Compound; Case; Theory; Remark; Result
gaseous SnMe2(CF3); name: dimethyl(trifluoromethyl)tin; ωB97M-V//ωB97X-D3(BJ); -; "contribution of tin 5p atomic orbitals to the molecular orbital holding the excess electron in the relaxed anion 52 %; contribution of tin 5s atomic orbitals to the molecular orbital holding the excess electron in the relaxed anion 24 %; contribution of carbon 2p atomic orbitals to the molecular orbital holding the excess electron in the relaxed anion 14 %; contribution of hydrogen 1s atomic orbitals to the molecular orbital holding the excess electron in the relaxed anion 4 %; RMS radius of the excess-electron orbital in the relaxed anion 2.0 Å"
gaseous SnHEt3; name: triethylhydridotin; ωB97M-V//ωB97X-D3(BJ); the ion is at best metastable; "contribution of tin 5p atomic orbitals to the molecular orbital holding the excess electron in the relaxed anion 38 %; contribution of hydrogen 1s atomic orbitals to the molecular orbital holding the excess electron in the relaxed anion 20 %; contribution of carbon 2p atomic orbitals to the molecular orbital holding the excess electron in the relaxed anion 16 %; contribution of tin 5s atomic orbitals to the molecular orbital holding the excess electron in the relaxed anion 14 %; contribution of carbon 2s atomic orbitals to the molecular orbital holding the excess electron in the relaxed anion 5 %; weight of the relaxed anion's excess-electron orbital outside the span of the occupied free-atom shells 7 %"